formula, case, method, remark, "ionisation energy (from the bulk band edge, mean of both faces) [eV]"
a free-standing (-111) film of 5 cation layers cut from monoclinic (P21/c) HfO2, with 1 HCl taken up on each face per 44 Å² cell, r2SCAN+rVV10, the same calculation in HSE06 missed its lab check; sensitive to the arrangement of H; the k-mesh can miss a band edge, 7.39